{"compound": "the reaction MoH2Cp2* → MoH2(cyclo[CCHCHCHCH])(Cp)* + H* on Mo(110) precovered with 11.4 NH per nm²", "system": "1.75 nm² cell", "method": "rev-vdW-DF2", "remark": "this method missed its lab check on clean surfaces' barriers; the layer rearranges into a higher form than its reference, and a lower one may exist; the barrier may be too low, as DFT didn't follow the whole path; it binds differently on the clean surface", "difference in gas-referenced transition-state energy between the covered and clean surfaces (covered − clean) [eV]": 4.41}
{"compound": "surface reaction BH₃* → BH₂* + H* over Rh(111) in the presence of 1.3 adsorbed acac groups per nm²", "system": "1.57 nm² cell, acac: acetylacetonate", "method": "rev-vdW-DF2", "remark": "this method missed its lab check on clean surfaces' barriers; the clean surface's cell may differ in width", "difference in gas-referenced transition-state energy between the covered and clean surfaces (covered − clean) [eV]": 0.01}
{"compound": "the reaction N2O* → NO* + N* on Ru(0001) precovered with 1.3 PhEt per nm²", "system": "1.59 nm² cell, PhEt: ethylbenzene", "method": "RPBE//rev-vdW-DF2", "remark": "the clean surface's value is doubtful; the clean surface's cell may differ in width", "difference in gas-referenced transition-state energy between the covered and clean surfaces (covered − clean) [eV]": 0.08}
{"compound": "reaction Cu(acac)2* → Cu(CH3C(O)CHC(CH2)O)(acac)* + H* on Al-terminated θ-CuAl2(001) precovered with 3.8 CH3 per nm²", "system": "1.83 nm² cell, acac: acetylacetonate", "method": "rev-vdW-DF2", "remark": "this method missed its lab check on clean surfaces' barriers; the surface itself rearranges; the search may have missed a lower arrangement of the layer; the clean surface's value is doubtful", "difference in gas-referenced transition-state energy between the covered and clean surfaces (covered − clean) [eV]": -0.04}